A pair made of a C-for-O substitution and a Sn-for-In substitution (C_{O}–Sn_{In}) in bixbyite diindium trioxide (charge 0, spin 1/2, on the In site with 6 O at a mean 2.18 Å, about C1 symmetry, nucleus: O with 4 In at 2.16 to 2.21 Å, 2.91 Å from the atom with the most spin) was studied in PBEsol on HSE06 geometries, where its isotropic ¹⁷O hyperfine coupling a equals -18.2 MHz, its axial ¹⁷O hyperfine coupling b (A∥ = a + 2b) equals -8.75 MHz, its quadrupole coupling eQVzz/h of ¹⁷O equals 0.74 MHz and its net spin on the atom (in its Voronoi cell) equals 0.056 electrons.

Within r²SCAN ΔSCF, a Ga atom (with a share of the trapped electrons; neighbours O at 1.89, 1.89 and 2.01 Å; nearest metal Ga at 2.53 Å; 1.37 Å from the defect) at an O vacancy (charge 0; the missing O was bonded to 3 Ga; nearest metals Ga at 1.4 Å, Ga at 1.5 Å, Ga at 2.3 Å, Ga at 3.3 Å and Ga at 3.3 Å) in Ga2O3 in the amorphous state (remark: not checked against measurements; a learned potential made the glass) is found to have a core-level Ga 2p binding-energy shift (relative to its element's mean in the defect-free film) of -0.17 eV.

Al(N(CH3)2)2(CH3) adsorbed on Al-terminated γ-TiAl(110) was studied in detailed balance with unit sticking on rev-vdW-DF2 (remark: this method missed its lab check on binding energies), where its log10 of the desorption rate constant in s⁻¹ (300 °C) equals -2.2 and its log10 of the desorption rate constant in s⁻¹ (400 °C) equals 1.1.

Within harmonic transition-state theory on r²SCAN+rVV10//rev-vdW-DF2, the reaction Ni(iPr-amd)2* → Ni(iPr-amd)* + iPr-amd* on Ni/Si-terminated NiSi(111) precovered with 0.6 iPr-amd per nm² (1.54 nm² cell, iPr-amd: N,N'-diisopropylacetamidinate) (remark: the same calculation in rev-vdW-DF2 missed its lab check on clean surfaces' barriers; the surface itself rearranges; the layer rearranges into a higher form than its reference, and a lower one may exist; DFT didn't follow the whole path; may be too fast, as any rise to the separated fragments isn't counted) is found to have a log10 of the forward rate constant in s⁻¹ (200 °C) of -0.3, a log10 of the forward rate constant in s⁻¹ (300 °C) of 2.1, a log10 of the forward rate constant in s⁻¹ (400 °C) of 3.8 and a log10 of the reaction probability per collision from the gas (300 °C, if the layer doesn't block it) of 0.0.

Within BEEF-vdW on rev-vdW-DF2 geometries, an ordered monolayer of the thiol C6H6S (R-SH → RS* + H*, R = phenyl, H* on a surface anion) on bare tetragonal SrTiO3(001), TiO2-ended (remark: not checked against measurements; a small difference, which magnifies errors; at one density or more, not every molecule is bonded to the surface; at one density or more, protons moved, so the layer isn't quite the equation's product) is found to have a reaction energy per added molecule (on going from 3.30 to 4.95 per nm², negative if favourable) of -0.6 eV.

Within harmonic transition-state theory on r²SCAN+rVV10//rev-vdW-DF2, the reaction Ru(C6H6)(chd)* → Ru(C6H6)* + chd* on Ru(10-15) precovered with 1.2 chd per nm² (1.69 nm² cell, chd: 1,3-cyclohexadiene) (remark: the same calculation in rev-vdW-DF2 missed its lab check on clean surfaces' barriers; an adsorbate's ring lies on the surface, and has nearly left its metal; DFT didn't follow the whole path; may be too fast, as any rise to the separated fragments isn't counted) is found to have a log10 of the forward rate constant in s⁻¹ (200 °C) of 11.0, a log10 of the forward rate constant in s⁻¹ (300 °C) of 11.2 and a log10 of the forward rate constant in s⁻¹ (400 °C) of 11.4.

Within TASK on r²SCAN+rVV10 geometries, Si-doped 2H-MoS2 (P63/mmc) with 2.08% of S sites substituted (7.7×10²⁰ cm⁻³) (ordered uncharged dopants in a bulk layered crystal, r2SCAN+rVV10-optimized lattice of the undoped material, spin-orbit effects ignored) (remark: not checked against measurements; the valence band edge is ill-defined) is found to have a computed mean energy of the impurity band in the gap (above the valence band edge) of 0.26 eV, a computed bottom of the impurity band in the gap (above the valence band edge) of 0.19 eV, a computed top of the impurity band in the gap (above the valence band edge) of 0.43 eV, a filling of the impurity band in the gap of 0.0 %, a share on Si of the impurity band in the gap of 22 % and a share on Si's neighbors of the impurity band in the gap of 23 %.

A Co atom (in C5H5Co; bonded to 5 C, and to 4 Al of the surface) of the adsorbed product of the step Co(C5H5)(CO)* → Co(C5H5)* + CO* (earlier: CoCp(CO)2 dissociates at its bond to CO) on bare Al(111) slab (surface coverage 0.91 nm⁻²) was studied in r²SCAN+rVV10 (remark: the product may have lower forms), where its shortest bond length Co-C equals 2.07 Å, its longest bond length Co-C equals 2.09 Å, its shortest bond length Co-Al (to the surface) equals 2.27 Å, its longest bond length Co-Al (to the surface) equals 2.61 Å and its height above the adsorbate-free surface's top heavy atom equals 1.5 Å.

Within r²SCAN with semicore states, an O atom (bonded to 1 In, 1 Ga and 2 Zn at 1.99 to 2.11 Å) in amorphous In-Ga-Zn oxide (In:Ga:Zn = 1:3:6) (defect-free, quenched sample 6) (remark: such values missed their lab check; a learned potential made the glass) is found to have a quadrupole coupling C_Q of ¹⁷O of 2.54 MHz.

Within HSE06 on r²SCAN+rVV10 geometries, ZB BeO containing 4.17% magnesium (cation basis) (cell and ions relaxed to zero stress, single Be46Mg2O48 SQS cell) (remark: this method missed its lab check) is found to have a computed band gap (counting any defect levels) of 8.62 eV.

Hf0.5Zr0.5O2 in the tetragonal P42/nmc phase with 9.38% lanthanum and 9.38% vanadium substitution on the cation sublattice (cell and ions relaxed to zero stress, single Hf13Zr13La3V3O64 SQS cell) was studied in r²SCAN+rVV10 (remark: the tetragonal cell is distorted, and is tetragonal only on average), where its mean Bader charge of La equals 2.16 e, its mean Bader charge of Hf equals 2.73 e, its mean Bader charge of Zr equals 2.69 e, its mean Bader charge of V equals 2.32 e and its mean Bader charge of O equals -1.31 e.

a single Ti adatom at an A step (with a square microfacet) of Cu(111) was studied in r²SCAN+rVV10 (remark: this method missed its lab check on barriers; the adatom is metastable, as it's lower once it enters or rearranges the surface), where its hopping barrier on the upper terrace equals 0.045 eV, its hopping barrier along the step's foot equals 0.143 eV, its barrier for descending the step by a hop, from its upper edge equals 0.890 eV, its Ehrlich-Schwoebel barrier by a hop (descent saddle less terrace saddle) equals 0.845 eV, its barrier for descending the step by exchange, from its upper edge equals 0.522 eV and its Ehrlich-Schwoebel barrier by exchange (descent saddle less terrace saddle) equals 0.476 eV.

A pair made of a Ga-for-Al substitution and a Hf-for-Al substitution (Ga_{Al}–Hf_{Al}) in alpha-aluminum(III) oxide (charge 0, spin 1/2, about C3 symmetry, nucleus: Al with 6 O at 1.80 to 2.00 Å, 3.79 Å from the atom with the most spin, mean of 3 alike) was studied in r²SCAN on HSE06 geometries (remark: this charge is never the stable one; the isotropic part lacks core polarization), where its isotropic ²⁷Al hyperfine coupling a equals 11.5 MHz and its axial ²⁷Al hyperfine coupling b (A∥ = a + 2b) equals 0.79 MHz.

Within PBEsol on HSE06 geometries, a pair made of a Ba-for-Hf substitution and a Ta-for-Hf substitution (Ba_{Hf}–Ta_{Hf}) in monoclinic hafnium(IV) oxide (space group P21/c) (charge -2, spin 1/2, about C1 symmetry, nucleus: Hf with 7 O at 2.05 to 2.25 Å, 3.49 Å from the atom with the most spin) (remark: hardly checked against measurements for such a metal; the isotropic part lacks core polarization) is found to have an isotropic ¹⁷⁷Hf hyperfine coupling a of 5.33 MHz and an axial ¹⁷⁷Hf hyperfine coupling b (A∥ = a + 2b) of -0.25 MHz.

Within r²SCAN molecular dynamics, the recoil ejection of H from the surface of Si(111):H (one H per top Si atom) plus 10.4 nm⁻² of extra H (primary knock-on atom H in the topmost position, 1 H–Si bond to the slab, directed along the normal toward vacuum, 1.15 nm² cell, 0 K) (remark: this method missed its lab check on differences between elements' cohesive energies) is found to have a threshold recoil energy of 3.71 eV and a ratio of the threshold recoil energy to the frozen-atom removal energy of 1.01.

As on In's site at the In core of the 30° Shockley partial in InP (space group F-43m) (Burgers vector 1/6⟨112⟩, line along ⟨110⟩, glide plane (111), core structure: glide set, with its core atoms paired along the line, one defect per 16.7 Å of line) was studied in r2SCAN meta-GGA (remark: this method missed its lab check in Si), where its binding energy to the dislocation (positive if they attract, charge 0) equals 1.11 eV.